Q: What does DFT (PBEsol) give for In4PAs2Sb (P-4m2) (remark: without LO-TO splitting)?
A: The maximum zone-center phonon frequency (no LO-TO splitting) is 288 1/cm.

Task: estimate the PET-OMat-S (machine-learned potential) result for orthorhombic Ta-Ru-Ni-Cu compound TaRuNiCu (#47) (under biaxial strain of -2.4% in the (001) plane, other dimensions fixed) (remark: without LO-TO splitting).
Answer: maximum zone-center phonon frequency (no LO-TO splitting) 274 1/cm

Task: estimate the optB88-vdW result for rhombohedral Sn2Pb2S3Se (#160) (remark: without LO-TO splitting).
Answer: maximum zone-center phonon frequency (no LO-TO splitting) 223 1/cm

Q: What does PET-MAD-S 1.6 (machine-learned potential) give for orthorhombic W-Au compound W5Au (#65) (lattice fixed to that of Ta5Au) (remark: without LO-TO splitting)?
A: The maximum zone-center phonon frequency (no LO-TO splitting) is 156 1/cm.

Q: What does SevenNet-0 (machine-learned potential) give for cubic yttrium rhodium selenide YRhSe (#216) (remark: without LO-TO splitting)?
A: The maximum zone-center phonon frequency (no LO-TO splitting) is 163 1/cm.

Task: estimate the DFT (PBEsol) result for monoclinic cesium barium cadmium selenide Cs2BaCd2Se4 (#12) (under uniaxial strain of +2.4% in the [100] direction) (remark: without LO-TO splitting).
Answer: maximum zone-center phonon frequency (no LO-TO splitting) 192 1/cm

Task: estimate the DFT (PBEsol) result for orthorhombic Ti-Ru-Pt compound Ti3Ru4Pt (#47) (remark: without LO-TO splitting).
Answer: maximum zone-center phonon frequency (no LO-TO splitting) 286 1/cm

Q: What does DFT (PBEsol) give for tetragonal sodium indium gallium telluride Na2InGaTe4 (#121) (remark: without LO-TO splitting)?
A: The maximum zone-center phonon frequency (no LO-TO splitting) is 217 1/cm.

Task: estimate the HSE06 hybrid DFT result for tetragonal lanthanum titanium niobium germanide La2TiNbGe2 (#115) (biaxially strained by +2% in the (001) plane) (remark: without LO-TO splitting).
Answer: maximum zone-center phonon frequency (no LO-TO splitting) 245 1/cm

Q: What does PET-MAD-S 1.6 (machine-learned potential) give for tetragonal magnesium cadmium mercury selenide MgCd2HgSe4 (#121) (biaxially strained by -1.2% in the (001) plane) (remark: without LO-TO splitting)?
A: The maximum zone-center phonon frequency (no LO-TO splitting) is 288 1/cm.

Task: estimate the DFT (PBEsol) result for Zr2NiZn (P4/mmm) (remark: without LO-TO splitting).
Answer: maximum zone-center phonon frequency (no LO-TO splitting) 208 1/cm

Task: estimate the DFT (PBEsol) result for tetragonal hafnium tantalum tungsten oxide HfTa2WO10 (#99) (+3.6% [110]/[001] shear strain) (remark: without LO-TO splitting).
Answer: maximum zone-center phonon frequency (no LO-TO splitting) 1017 1/cm